DFT results

## FrCr(SeO4)2 (R-3)
r²SCAN+U results
density of states effective mass for electrons: 13 m0
effective DOS Nc (T = 300 K): 1.2e+21 cm^-3
separation between the lowest conduction band and the next one of the same spin: 0.01 eV
separation between Ec↑ and Ec↓: 0.29 eV
hole eff. mass: 17 m0
density of states effective mass of holes: 15 m0

## C₁₂H₈O₂ (P2₁/c)
r²SCAN+rVV10 results
density of states effective mass for electrons: 6.0 m0
effective DOS Nc (T = 300 K): 3.7e+20 cm^-3
energy distance from the lowest conduction band to the next: 0.00 eV
hole eff. mass: 4.6 m0
density of states effective mass of holes: 8.2 m0
effective valence band density of states (300 K): 5.9e+20 cm^-3

## K₅RhO₄F₂ (Amm2)
DFT-r2SCAN results
density of states effective mass for electrons: 12 m0
effective DOS Nc (T = 300 K): 1e+21 cm^-3
energy distance from the lowest conduction band to the next: 0.22 eV
hole eff. mass: 12 m0
density of states effective mass of holes: 15 m0
effective valence band density of states (300 K): 1.4e+21 cm^-3

## Ba2LaMnSe5 (Cmc21)
r²SCAN+rVV10 results
density of states effective mass for electrons: 5.1 m0
effective DOS Nc (T = 300 K): 2.9e+20 cm^-3
separation between the lowest conduction band and the next one of the same spin: 0.00 eV
hole eff. mass: 4.3 m0
density of states effective mass of holes: 9.3 m0
effective valence band density of states (300 K): 7.1e+20 cm^-3

## Li₄CuH₅ (lithium copper hydride) (R3̄m)
DFT-r2SCAN results
density of states effective mass for electrons: 0.79 m0
effective DOS Nc (T = 300 K): 1.7e+19 cm^-3
energy distance from the lowest conduction band to the next: 1.38 eV
hole eff. mass: 0.79 m0
density of states effective mass of holes: 4.4 m0
effective valence band density of states (300 K): 2.3e+20 cm^-3

## BaGaSiH (P3m1)
DFT-r2SCAN results
density of states effective mass for electrons: 1.4 m0
effective DOS Nc (T = 300 K): 4e+19 cm^-3
energy distance from the lowest conduction band to the next: 1.41 eV
hole eff. mass: 0.59 m0
density of states effective mass of holes: 1.1 m0
effective valence band density of states (300 K): 2.8e+19 cm^-3

## Li2PbSiSeS3 (Cm)
DFT-r2SCAN results
density of states effective mass for electrons: 2.3 m0
effective DOS Nc (T = 300 K): 8.9e+19 cm^-3
energy distance from the lowest conduction band to the next: 0.44 eV
hole eff. mass: 0.58 m0
density of states effective mass of holes: 2.0 m0
effective valence band density of states (300 K): 7.1e+19 cm^-3

## ThCoSb (thorium cobalt antimonide) (F4̄3m)
DFT-r2SCAN results
density of states effective mass for electrons: 2.4 m0
effective DOS Nc (T = 300 K): 9.4e+19 cm^-3
energy distance from the lowest conduction band to the next: 0.86 eV
hole eff. mass: 1.3 m0
density of states effective mass of holes: 5.6 m0
effective valence band density of states (300 K): 3.3e+20 cm^-3

## filled skutterudite ThRu₄P₁₂
DFT-r2SCAN results
density of states effective mass for electrons: 4.8 m0
effective DOS Nc (T = 300 K): 2.6e+20 cm^-3
energy distance from the lowest conduction band to the next: 0.11 eV
hole eff. mass: 0.28 m0
density of states effective mass of holes: 0.27 m0
effective valence band density of states (300 K): 3.5e+18 cm^-3

## TmAcW₂N₆ (thulium actinium tungsten nitride) (C2/c)
DFT-r2SCAN results
density of states effective mass for electrons: 3.8 m0
effective DOS Nc (T = 300 K): 1.9e+20 cm^-3
energy distance from the lowest conduction band to the next: 0.00 eV
hole eff. mass: 1.3 m0
density of states effective mass of holes: 1.3 m0
effective valence band density of states (300 K): 3.6e+19 cm^-3

## Ta₂Co₂InSb (tantalum cobalt indium antimonide) (I4̄2d)
DFT-r2SCAN results
density of states effective mass for electrons: 1.9 m0
effective DOS Nc (T = 300 K): 6.6e+19 cm^-3
energy distance from the lowest conduction band to the next: 0.00 eV
hole eff. mass: 0.69 m0
density of states effective mass of holes: 1.3 m0
effective valence band density of states (300 K): 3.7e+19 cm^-3

## Li₂ScPuS₄ (lithium scandium plutonium sulfide) (P2/m)
DFT-r2SCAN results
density of states effective mass for electrons: 6.4 m0
effective DOS Nc (T = 300 K): 4.1e+20 cm^-3
separation between the lowest conduction band and the next one of the same spin: 0.01 eV
separation between Ec↑ and Ec↓: 0.26 eV
hole eff. mass: 0.78 m0
density of states effective mass of holes: 1.5 m0

## C₁₅H₂₀O₃ (P1̄)
r²SCAN+rVV10 results
density of states effective mass for electrons: 9.5 m0
effective DOS Nc (T = 300 K): 7.4e+20 cm^-3
energy distance from the lowest conduction band to the next: 0.03 eV
hole eff. mass: 8.1 m0
density of states effective mass of holes: 7.3 m0
effective valence band density of states (300 K): 4.9e+20 cm^-3

## Ra₅SrO₆ (radium strontium oxide) (C2/m)
DFT-r2SCAN results
density of states effective mass for electrons: 0.84 m0
effective DOS Nc (T = 300 K): 1.9e+19 cm^-3
energy distance from the lowest conduction band to the next: 0.98 eV
hole eff. mass: 1.0 m0
density of states effective mass of holes: 2.7 m0
effective valence band density of states (300 K): 1.1e+20 cm^-3

## Gd₂Pd₂O₇ pyrochlore
DFT-r2SCAN results
density of states effective mass for electrons: 1.8 m0
effective DOS Nc (T = 300 K): 5.9e+19 cm^-3
separation between the lowest conduction band and the next one of the same spin: 0.00 eV
hole eff. mass: 1.8 m0
density of states effective mass of holes: 2.9 m0
effective valence band density of states (300 K): 1.2e+20 cm^-3

## Cs₃Ag(SeO₄)₂ (P3̄m1)
DFT-r2SCAN results
density of states effective mass for electrons: 0.52 m0
effective DOS Nc (T = 300 K): 9.4e+18 cm^-3
energy distance from the lowest conduction band to the next: 1.64 eV
hole eff. mass: 5.8 m0
density of states effective mass of holes: 15 m0
effective valence band density of states (300 K): 1.5e+21 cm^-3

## CaTi₄N₆ (calcium titanium nitride) (Cmcm)
DFT-r2SCAN results
density of states effective mass for electrons: 1.1 m0
effective DOS Nc (T = 300 K): 2.8e+19 cm^-3
energy distance from the lowest conduction band to the next: 0.00 eV
hole eff. mass: 0.88 m0
density of states effective mass of holes: 1.5 m0
effective valence band density of states (300 K): 4.7e+19 cm^-3

## In₂Te₃ (indium telluride) (Imm2)
r²SCAN+rVV10 results
density of states effective mass for electrons: 0.12 m0
effective DOS Nc (T = 300 K): 1e+18 cm^-3
energy distance from the lowest conduction band to the next: 1.41 eV
hole eff. mass: 0.63 m0
density of states effective mass of holes: 1.3 m0
effective valence band density of states (300 K): 3.7e+19 cm^-3
observed: In2Te3 (α (ordered, low-temperature), F-43m): hole mass = 1.1 m_e (approximate, from transport in intrinsic region)

## Li₁₀N₃Cl (P6̄m2)
DFT-r2SCAN results
density of states effective mass for electrons: 0.42 m0
effective DOS Nc (T = 300 K): 6.8e+18 cm^-3
energy distance from the lowest conduction band to the next: 1.39 eV
hole eff. mass: 2.7 m0
density of states effective mass of holes: 3.6 m0
effective valence band density of states (300 K): 1.7e+20 cm^-3

## trigonal Cr₂S₃
DFT-r2SCAN results
density of states effective mass for electrons: 0.91 m0
effective DOS Nc (T = 300 K): 2.2e+19 cm^-3
separation between the lowest conduction band and the next one of the same spin: 0.00 eV
separation between Ec↑ and Ec↓: 0.50 eV
hole eff. mass: 1.6 m0
density of states effective mass of holes: 4.2 m0

## CH3LiO3 (Pna21)
r²SCAN+rVV10 results
density of states effective mass for electrons: 3.3 m0
effective DOS Nc (T = 300 K): 1.5e+20 cm^-3
energy distance from the lowest conduction band to the next: 0.02 eV
hole eff. mass: 11 m0
density of states effective mass of holes: 14 m0
effective valence band density of states (300 K): 1.4e+21 cm^-3

## NaYTeSe (R3m)
r²SCAN+rVV10 results
density of states effective mass for electrons: 1.4 m0
effective DOS Nc (T = 300 K): 4e+19 cm^-3
energy distance from the lowest conduction band to the next: 2.08 eV
hole eff. mass: 0.62 m0
density of states effective mass of holes: 1.3 m0
effective valence band density of states (300 K): 3.9e+19 cm^-3

## C₁₁H₁₅N₃O₆ (P1̄)
r²SCAN+rVV10 results
density of states effective mass for electrons: 15 m0
effective DOS Nc (T = 300 K): 1.4e+21 cm^-3
energy distance from the lowest conduction band to the next: 0.01 eV
density of states effective mass of holes: 17 m0
effective valence band density of states (300 K): 1.8e+21 cm^-3
energy separation between the two highest valence bands: 0.58 eV

## C₁₅H₁₅F₃N₂O₂S (P1̄)
r²SCAN+rVV10 results
density of states effective mass for electrons: 4.3 m0
effective DOS Nc (T = 300 K): 2.3e+20 cm^-3
energy distance from the lowest conduction band to the next: 0.05 eV
hole eff. mass: 16 m0
density of states effective mass of holes: 10 m0
effective valence band density of states (300 K): 7.9e+20 cm^-3